{"formula": "gaseous TaH3", "case": "name: tantalum trihydride", "xc": "binary-encounter-Bethe (BEB) theory on Hartree-Fock orbitals with an ωB97M-V threshold", "remark": "not checked against measurements", "σ_ion (total, electron impact, 8 eV) [Å²]": 0.00555, "σ_ion (total, electron impact, 10 eV) [Å²]": 0.272, "σ_ion (total, electron impact, 12 eV) [Å²]": 0.722, "σ_ion (total, electron impact, 15 eV) [Å²]": 2.05}
{"formula": "gaseous LuH", "case": "name: lutetium monohydride", "xc": "binary-encounter-Bethe (BEB) theory on G0W0 levels//ωB97X-D3(BJ)", "remark": "not checked against measurements", "σ_ion (total, electron impact, 8 eV) [Å²]": 0.571, "σ_ion (total, electron impact, 10 eV) [Å²]": 1.36, "σ_ion (total, electron impact, 12 eV) [Å²]": 2.25, "σ_ion (total, electron impact, 15 eV) [Å²]": 3.35, "σ_ion (total, electron impact, 20 eV) [Å²]": 4.59, "σ_ion (total, electron impact, 30 eV) [Å²]": 5.82}
{"formula": "gaseous SiMe2(OSiH3)", "case": "name: dimethyl(siloxo)silicon", "xc": "binary-encounter-Bethe (BEB) theory on G0W0 levels//ωB97X-D3(BJ)", "remark": "not checked against measurements", "σ_ion (total, electron impact, 8 eV) [Å²]": 0.0368, "σ_ion (total, electron impact, 10 eV) [Å²]": 0.338, "σ_ion (total, electron impact, 12 eV) [Å²]": 0.726, "σ_ion (total, electron impact, 15 eV) [Å²]": 2.25, "σ_ion (total, electron impact, 20 eV) [Å²]": 5.98, "σ_ion (total, electron impact, 30 eV) [Å²]": 11.1}
{"formula": "gaseous Cr(C2Me2)(CO)4", "case": "name: (2-butyne)tetracarbonylchromium", "xc": "binary-encounter-Bethe (BEB) theory on G0W0 levels//ωB97X-D3(BJ)", "remark": "not checked against measurements", "σ_ion (total, electron impact, 8 eV) [Å²]": 0.0571, "σ_ion (total, electron impact, 10 eV) [Å²]": 0.592, "σ_ion (total, electron impact, 12 eV) [Å²]": 1.55, "σ_ion (total, electron impact, 15 eV) [Å²]": 3.12, "σ_ion (total, electron impact, 20 eV) [Å²]": 8.25, "σ_ion (total, electron impact, 30 eV) [Å²]": 16.5}
{"formula": "gaseous CrF", "case": "name: chromium monofluoride", "xc": "binary-encounter-Bethe (BEB) theory on G0W0 levels//ωB97X-D3(BJ)", "remark": "not checked against measurements", "σ_ion (total, electron impact, 8 eV) [Å²]": 0.00317, "σ_ion (total, electron impact, 10 eV) [Å²]": 0.224, "σ_ion (total, electron impact, 12 eV) [Å²]": 0.591, "σ_ion (total, electron impact, 15 eV) [Å²]": 1.29, "σ_ion (total, electron impact, 20 eV) [Å²]": 2.44, "σ_ion (total, electron impact, 30 eV) [Å²]": 3.91}
{"formula": "gaseous MnH(CO)3", "case": "name: tricarbonylhydridomanganese", "xc": "binary-encounter-Bethe (BEB) theory on Hartree-Fock orbitals with an ωB97M-V threshold", "remark": "not checked against measurements; a ground state's spin is unsure", "σ_ion (total, electron impact, 8 eV) [Å²]": 0.0837, "σ_ion (total, electron impact, 10 eV) [Å²]": 0.381, "σ_ion (total, electron impact, 12 eV) [Å²]": 0.762, "σ_ion (total, electron impact, 15 eV) [Å²]": 1.43}
{"formula": "gaseous Ru(cod)(CO)2", "case": "name: dicarbonyl(1,5-cyclooctadiene)ruthenium", "xc": "binary-encounter-Bethe (BEB) theory on G0W0 levels//ωB97X-D3(BJ)", "remark": "not checked against measurements", "σ_ion (total, electron impact, 8 eV) [Å²]": 0.188, "σ_ion (total, electron impact, 10 eV) [Å²]": 1.41, "σ_ion (total, electron impact, 12 eV) [Å²]": 3.15, "σ_ion (total, electron impact, 15 eV) [Å²]": 6.62, "σ_ion (total, electron impact, 20 eV) [Å²]": 13.9, "σ_ion (total, electron impact, 30 eV) [Å²]": 24.5}
{"formula": "gaseous Ca(allyl)2", "case": "name: bis(allyl)calcium", "xc": "binary-encounter-Bethe (BEB) theory on G0W0 levels//ωB97X-D3(BJ)", "remark": "not checked against measurements", "σ_ion (total, electron impact, 8 eV) [Å²]": 0.282, "σ_ion (total, electron impact, 10 eV) [Å²]": 1.44, "σ_ion (total, electron impact, 12 eV) [Å²]": 2.62, "σ_ion (total, electron impact, 15 eV) [Å²]": 5.17, "σ_ion (total, electron impact, 20 eV) [Å²]": 9.69, "σ_ion (total, electron impact, 30 eV) [Å²]": 15.8}
{"formula": "gaseous Mo(NtBu)2(OH)", "case": "name: bis(tert-butylimido)(hydroxo)molybdenum", "xc": "binary-encounter-Bethe (BEB) theory on G0W0 levels//ωB97X-D3(BJ)", "remark": "not checked against measurements", "σ_ion (total, electron impact, 8 eV) [Å²]": 0.0264, "σ_ion (total, electron impact, 10 eV) [Å²]": 0.581, "σ_ion (total, electron impact, 12 eV) [Å²]": 1.79, "σ_ion (total, electron impact, 15 eV) [Å²]": 5.51, "σ_ion (total, electron impact, 20 eV) [Å²]": 13.5, "σ_ion (total, electron impact, 30 eV) [Å²]": 24.7}
{"formula": "gaseous Nb(NMe2)3", "case": "name: tris(dimethylamido)niobium", "xc": "binary-encounter-Bethe (BEB) theory on Hartree-Fock orbitals with an ωB97M-V threshold", "remark": "not checked against measurements", "σ_ion (total, electron impact, 8 eV) [Å²]": 0.417}
{"formula": "gaseous AlMe2(OH2)", "case": "name: aquadimethylaluminium", "xc": "binary-encounter-Bethe (BEB) theory on G0W0 levels//ωB97X-D3(BJ)", "remark": "not checked against measurements", "σ_ion (total, electron impact, 8 eV) [Å²]": 0.517, "σ_ion (total, electron impact, 10 eV) [Å²]": 1.13, "σ_ion (total, electron impact, 12 eV) [Å²]": 1.92, "σ_ion (total, electron impact, 15 eV) [Å²]": 3.60, "σ_ion (total, electron impact, 20 eV) [Å²]": 6.55, "σ_ion (total, electron impact, 30 eV) [Å²]": 10.4}
{"formula": "gaseous SnMe3(NMe2)", "case": "name: (dimethylamido)trimethyltin", "xc": "binary-encounter-Bethe (BEB) theory on G0W0 levels//ωB97X-D3(BJ)", "remark": "not checked against measurements", "σ_ion (total, electron impact, 8 eV) [Å²]": 0.00698, "σ_ion (total, electron impact, 10 eV) [Å²]": 0.396, "σ_ion (total, electron impact, 12 eV) [Å²]": 1.36, "σ_ion (total, electron impact, 15 eV) [Å²]": 3.60, "σ_ion (total, electron impact, 20 eV) [Å²]": 9.02, "σ_ion (total, electron impact, 30 eV) [Å²]": 16.5}
{"formula": "gaseous MnCp(CO)(PH3)", "case": "name: carbonyl(cyclopentadienyl)(phosphine)manganese", "xc": "binary-encounter-Bethe (BEB) theory on G0W0 levels//ωB97X-D3(BJ)", "remark": "not checked against measurements; a ground state's spin is unsure", "σ_ion (total, electron impact, 8 eV) [Å²]": 0.356, "σ_ion (total, electron impact, 10 eV) [Å²]": 1.29, "σ_ion (total, electron impact, 12 eV) [Å²]": 2.45, "σ_ion (total, electron impact, 15 eV) [Å²]": 4.90, "σ_ion (total, electron impact, 20 eV) [Å²]": 10.0, "σ_ion (total, electron impact, 30 eV) [Å²]": 17.5}
{"formula": "gaseous GeH2Ph", "case": "name: dihydrido(phenyl)germanium", "xc": "binary-encounter-Bethe (BEB) theory on G0W0 levels//ωB97X-D3(BJ)", "remark": "not checked against measurements", "σ_ion (total, electron impact, 8 eV) [Å²]": 0.0434, "σ_ion (total, electron impact, 10 eV) [Å²]": 0.554, "σ_ion (total, electron impact, 12 eV) [Å²]": 1.61, "σ_ion (total, electron impact, 15 eV) [Å²]": 3.97, "σ_ion (total, electron impact, 20 eV) [Å²]": 8.14, "σ_ion (total, electron impact, 30 eV) [Å²]": 13.9}
{"formula": "gaseous Ni(dmamp)", "case": "name: (1-dimethylamino-2-methyl-2-propoxo)nickel", "xc": "binary-encounter-Bethe (BEB) theory on G0W0 levels//ωB97X-D3(BJ)", "remark": "not checked against measurements", "σ_ion (total, electron impact, 8 eV) [Å²]": 0.208, "σ_ion (total, electron impact, 10 eV) [Å²]": 0.967, "σ_ion (total, electron impact, 12 eV) [Å²]": 1.94, "σ_ion (total, electron impact, 15 eV) [Å²]": 4.40, "σ_ion (total, electron impact, 20 eV) [Å²]": 9.76, "σ_ion (total, electron impact, 30 eV) [Å²]": 17.8}
{"formula": "gaseous HfEt", "case": "name: ethylhafnium", "xc": "binary-encounter-Bethe (BEB) theory on Hartree-Fock orbitals with an ωB97M-V threshold", "remark": "not checked against measurements; its ionization threshold is unsure", "σ_ion (total, electron impact, 8 eV) [Å²]": 1.13, "σ_ion (total, electron impact, 10 eV) [Å²]": 2.54, "σ_ion (total, electron impact, 12 eV) [Å²]": 3.87, "σ_ion (total, electron impact, 15 eV) [Å²]": 5.59}
{"formula": "gaseous GaHEt", "case": "name: ethylhydridogallium", "xc": "binary-encounter-Bethe (BEB) theory on G0W0 levels//ωB97X-D3(BJ)", "remark": "not checked against measurements", "σ_ion (total, electron impact, 8 eV) [Å²]": 0.0994, "σ_ion (total, electron impact, 10 eV) [Å²]": 0.454, "σ_ion (total, electron impact, 12 eV) [Å²]": 0.998, "σ_ion (total, electron impact, 15 eV) [Å²]": 2.13, "σ_ion (total, electron impact, 20 eV) [Å²]": 4.47, "σ_ion (total, electron impact, 30 eV) [Å²]": 7.54}
{"formula": "gaseous MnCp(CO)2(PF3)", "case": "name: dicarbonyl(cyclopentadienyl)(trifluorophosphine)manganese", "xc": "binary-encounter-Bethe (BEB) theory on Hartree-Fock orbitals with an ωB97M-V threshold", "remark": "not checked against measurements; its ionization threshold is unsure", "σ_ion (total, electron impact, 8 eV) [Å²]": 0.0103, "σ_ion (total, electron impact, 10 eV) [Å²]": 0.504, "σ_ion (total, electron impact, 12 eV) [Å²]": 1.33, "σ_ion (total, electron impact, 15 eV) [Å²]": 2.59, "σ_ion (total, electron impact, 20 eV) [Å²]": 5.86, "σ_ion (total, electron impact, 30 eV) [Å²]": 12.9}
{"formula": "gaseous In(C5Me5)", "case": "name: (pentamethylcyclopentadienyl)indium", "xc": "binary-encounter-Bethe (BEB) theory on G0W0 levels//ωB97X-D3(BJ)", "remark": "not checked against measurements", "σ_ion (total, electron impact, 8 eV) [Å²]": 0.234, "σ_ion (total, electron impact, 10 eV) [Å²]": 1.68, "σ_ion (total, electron impact, 12 eV) [Å²]": 3.19, "σ_ion (total, electron impact, 15 eV) [Å²]": 6.56, "σ_ion (total, electron impact, 20 eV) [Å²]": 13.6, "σ_ion (total, electron impact, 30 eV) [Å²]": 23.3}
{"formula": "gaseous Zr(OiPr)3", "case": "name: triisopropoxozirconium", "xc": "binary-encounter-Bethe (BEB) theory on G0W0 levels//ωB97X-D3(BJ)", "remark": "not checked against measurements", "σ_ion (total, electron impact, 8 eV) [Å²]": 0.538, "σ_ion (total, electron impact, 10 eV) [Å²]": 1.01, "σ_ion (total, electron impact, 12 eV) [Å²]": 2.33, "σ_ion (total, electron impact, 15 eV) [Å²]": 5.86, "σ_ion (total, electron impact, 20 eV) [Å²]": 14.0, "σ_ion (total, electron impact, 30 eV) [Å²]": 25.6}
{"formula": "gaseous Nb(NH2)3", "case": "name: triamidoniobium", "xc": "binary-encounter-Bethe (BEB) theory on G0W0 levels//ωB97X-D3(BJ)", "remark": "not checked against measurements", "σ_ion (total, electron impact, 8 eV) [Å²]": 0.445, "σ_ion (total, electron impact, 10 eV) [Å²]": 1.24, "σ_ion (total, electron impact, 12 eV) [Å²]": 2.53, "σ_ion (total, electron impact, 15 eV) [Å²]": 4.58, "σ_ion (total, electron impact, 20 eV) [Å²]": 7.85, "σ_ion (total, electron impact, 30 eV) [Å²]": 11.9}
{"formula": "gaseous PtCl2(tmeda)", "case": "name: dichloro(tetramethylethylenediamine)platinum", "xc": "binary-encounter-Bethe (BEB) theory on G0W0 levels//ωB97X-D3(BJ)", "remark": "not checked against measurements", "σ_ion (total, electron impact, 8 eV) [Å²]": 0.00336, "σ_ion (total, electron impact, 10 eV) [Å²]": 1.41, "σ_ion (total, electron impact, 12 eV) [Å²]": 3.85, "σ_ion (total, electron impact, 15 eV) [Å²]": 8.19, "σ_ion (total, electron impact, 20 eV) [Å²]": 16.2, "σ_ion (total, electron impact, 30 eV) [Å²]": 27.7}
{"formula": "gaseous Os(OH)", "case": "name: hydroxoosmium", "xc": "binary-encounter-Bethe (BEB) theory on G0W0 levels//ωB97X-D3(BJ)", "remark": "not checked against measurements", "σ_ion (total, electron impact, 8 eV) [Å²]": 0.0650, "σ_ion (total, electron impact, 10 eV) [Å²]": 0.712, "σ_ion (total, electron impact, 12 eV) [Å²]": 1.73, "σ_ion (total, electron impact, 15 eV) [Å²]": 3.19, "σ_ion (total, electron impact, 20 eV) [Å²]": 5.23, "σ_ion (total, electron impact, 30 eV) [Å²]": 7.63}